First-principles data

compound, space group, case, theory, remark, result
Al1 Sb1, #216, "Al-site Au at the 30° Sb-core Shockley partial, Burgers vector 1/6⟨112⟩, line along ⟨110⟩, glide plane (111), core structure: glide set, with its core atoms paired along the line, one defect per 17.5 Å of line", r2SCAN meta-GGA, this method missed its lab check in Si, "dislocation binding energy of the defect with charge 0, positive if attractive 1.05 eV"
Ge, Fd-3m, "interstitial Fe at the 90° Shockley partial, Burgers vector 1/6⟨112⟩, line along ⟨110⟩, glide plane (111), core structure: glide set, with the double-period reconstruction, one defect per 16.1 Å of line", r2SCAN meta-GGA, this method missed its lab check in Si, "dislocation binding energy of the defect with charge +1, positive if attractive 0.44 eV; dislocation binding energy of the defect with charge 0, positive if attractive 0.81 eV"
O1 Zn1, #186, "Sn replacing Zn at an edge-type threading dislocation with an a-type Burgers vector, Burgers vector 1/3⟨11-20⟩, line along [0001], glide plane (1-100), core structure: 8 ring, one defect per 10.4 Å of line", r2SCAN meta-GGA, this method missed its lab check in Si, binding energy to the dislocation (positive = attractive) at a Fermi level 0.18 eV above the VBM 1.10 eV; binding energy to the dislocation (positive = attractive) at a Fermi level 1.19 eV above the VBM 1.22 eV
In1 P1, #216, "substitutional N on the P site at the P-core 90° Shockley partial, Burgers vector 1/6⟨112⟩, line along ⟨110⟩, glide plane (111), core structure: glide set, with the double-period reconstruction, one defect per 16.7 Å of line", dielectric-dependent r²SCAN hybrid on r²SCAN geometries, the same calculation in r2SCAN missed its lab check in Si, "dislocation binding energy of the defect with charge 0, positive if attractive 0.72 eV"
As1 Ga1, #216, "substitutional Al on the Ga site at the Ga-core 90° Shockley partial, Burgers vector 1/6⟨112⟩, line along ⟨110⟩, glide plane (111), core structure: glide set, with the double-period reconstruction, one defect per 16.0 Å of line", dielectric-dependent r²SCAN hybrid on r²SCAN geometries, the same calculation in r2SCAN missed its lab check in Si, "dislocation binding energy of the defect with charge 0, positive if attractive 0.03 eV"
C1 Si1, #216, "Si-site Ta at the 30° C-core Shockley partial, Burgers vector 1/6⟨112⟩, line along ⟨110⟩, glide plane (111), core structure: glide set, with its core atoms paired along the line, one defect per 12.3 Å of line", dielectric-dependent r²SCAN hybrid on r²SCAN geometries, the same calculation in r2SCAN missed its lab check in Si, "dislocation binding energy of the defect with charge +1, positive if attractive 0.96 eV"
Ga1 P1, #216, "P-site Si impurity at the Lomer edge dislocation with Ga core, Burgers vector 1/2⟨110⟩, line along ⟨110⟩, glide plane (001), core structure: 5/7 ring, one defect per 15.4 Å of line", HSE06 on r²SCAN geometries, "the same calculation in r2SCAN missed its lab check in Si; includes the potential of a charged line, which depends on the cell; the crystal between the cell's cores is strongly sheared", binding energy to the dislocation (positive = attractive) at a Fermi level 0.5 eV above the VBM 0.98 eV; binding energy to the dislocation (positive = attractive) at a Fermi level 1.59 eV above the VBM 0.55 eV
Al1 N1, #186, "Cr substituting for Al at a mixed (a+c) threading dislocation, Burgers vector 1/3⟨11-23⟩, line along [0001], glide plane (1-100), lowest core structure found, one defect per 10.0 Å of line", HSE06 on r²SCAN geometries, the same calculation in r2SCAN missed its lab check in Si; may not be converged with the cell's size, binding energy to the dislocation (positive = attractive) at a Fermi level 1.35 eV above the VBM 0.97 eV; binding energy to the dislocation (positive = attractive) at a Fermi level 4.15 eV above the VBM 1.99 eV
W, #229, "substitutional In (W site) at the mixed-character 1/2⟨111⟩ dislocation with 71° between line and Burgers vector, Burgers vector 1/2⟨111⟩, line along ⟨111⟩, glide plane (110), one defect per 8.2 Å of line", RPBE on PBEsol geometries, the same calculation in r2SCAN missed its lab check, "E_b to the dislocation, positive if attractive 1.18 eV"
Si, Fd-3m, "interstitial Pd at the Frank partial of interstitial type, Burgers vector 1/3⟨111⟩, line along ⟨110⟩, fault plane (111), core structure: 5/7 ring, with every atom fourfold, one defect per 15.4 Å of line", dielectric-dependent r²SCAN hybrid on r²SCAN geometries, the same calculation in r2SCAN missed its lab check, "dislocation binding energy of the defect with charge 0, positive if attractive 1.07 eV"
Ta, #229, "S interstitial at the 1/2⟨111⟩ screw dislocation, Burgers vector 1/2⟨111⟩, line along ⟨111⟩, one defect per 8.5 Å of line", r²SCAN on PBEsol geometries, this method missed its lab check, "E_b to the dislocation, positive if attractive 0.75 eV"
AlAs, F-43m, "interstitial H at the As core of the 90° Shockley partial, Burgers vector 1/6⟨112⟩, line along ⟨110⟩, glide plane (111), core structure: glide set, with the double-period reconstruction, one defect per 16.1 Å of line", HSE06 on r²SCAN geometries, "the same calculation in r2SCAN missed its lab check in Si; includes the potential of a charged line, which depends on the cell", "dislocation binding energy of the defect with charge -1, positive if attractive 1.28 eV; dislocation binding energy of the defect with charge +1, positive if attractive 0.04 eV"